Computed values

rhombohedral CaCr4S8 in R-3m, rhombohedral, without spin polarization by DFT (PBEsol) => V/N 18 Å³/atom